With r²SCAN+rVV10, we obtain for the ligand transfer F* + Sn(acac)2 → acac* + SnF(acac), which hands acac to a top Hf atom (originally bonded to 6 F) on a-HfOF2 (surface unit cell of 1.39 nm²) (remark: not checked against measurements; one site of one small amorphous model) an energy of the most strongly bound state found (relative to the separated reactants) of -3.01 eV and a reaction energy (from the most strongly bound state found to the separated products) of 2.16 eV.
With HSE06-D3(BJ)//r²SCAN+rVV10, we obtain for the ligand transfer F* + AlCl(CH3)2 → Cl* + AlF(CH3)2, which hands Cl to a top Cd atom (originally bonded to 7 F) on CdF2(111) (1.50 nm² cell) (remark: not checked against measurements) an energy of the most strongly bound state found (relative to the separated reactants) of -3.05 eV and a reaction energy (from the most strongly bound state found to the separated products) of 1.99 eV.